Formula; Case; Theory; Remark; ¹⁷O a_iso [MHz]; ¹⁷O hyperfine coupling A_xx (smallest-magnitude principal value) [MHz]; Principal value of A(¹⁷O) with the second-largest magnitude [MHz]; ¹⁷O hyperfine tensor eigenvalue of greatest magnitude [MHz]
amorphous Ga-Zn oxide (Ga:Zn = 5:1); "O atom (neighbours Ga at 1.83 Å (which has 4 O), Ga at 1.85 Å (3 O), Ga at 1.90 Å (5 O); 3.36 Å from the defect) at an O vacancy holding one H (charge 0; as H on metal; the missing O was bonded to 3 Ga; nearest metals Ga at 1.6 Å, Ga at 1.7 Å, Ga at 2.3 Å, Ga at 3.3 Å and Ga at 3.4 Å)"; DFT-r2SCAN; "not checked against measurements; a learned potential made the glass; this form is never the stable one in HSE06"; -64.7; -53.7; -54.0; -86.4
amorphous Ga-Zn oxide (Ga:Zn = 1:5); "O atom (neighbours Ga at 1.89 Å (which has 3 O), Zn at 2.01 Å (4 O), Zn at 2.03 Å (4 O), Zn at 2.03 Å (4 O); 3.18 Å from the defect) at an O vacancy holding one H (charge 0; as H on metal; the missing O was bonded to 2 Ga and 1 Zn; nearest metals Ga at 1.8 Å, Ga at 1.8 Å, Zn at 1.9 Å, Zn at 3.3 Å and Zn at 3.4 Å)"; HSE06 on r²SCAN geometries; "not checked against measurements; a learned potential made the glass; it may ionize in a larger cell; this form is never the stable one in HSE06"; -48.6; -37.2; -37.8; -70.7
amorphous indium gallium oxide with an atomic In:Ga ratio of 1:5; "O atom (neighbours Ga at 1.92 Å (which has 3 O), In at 2.13 Å (6 O); H at 0.982 Å; 0.98 Å from the defect) at an O vacancy with one H 3.1 Å away (charge 0; as a hydroxyl; the missing O was bonded to 1 In and 2 Ga; the metals nearest to the vacant site are Ga at 1.5 Å, Ga at 1.5 Å, Ga at 3.0 Å, In at 3.0 Å and In at 3.4 Å)"; HSE06 on r²SCAN geometries; "not checked against measurements; a learned potential made the glass; this form is never the stable one in HSE06"; -53.0; -39.9; -40.0; -79.2